Computed values

We ran r2SCAN on C_O + H near the interface of amorphous Al₂O₃ on amorphous InGaZn₄O₇ (within non-crystalline InGaZn₄O₇, 6.6 Å from interface no. 1) (remark: one site in one model; includes a wider rearrangement of the stack; an unsure charge correction; the passivant doesn't stay bonded at the defect; its depth differs with its charge; not checked against measurements) and found that its hydrogen binding energy with respect to interstitial H 6.9 Å into amorphous InGaZn₄O₇ (positive = bound), Fermi level at the conduction-band minimum of amorphous InGaZn₄O₇ is -0.30 eV.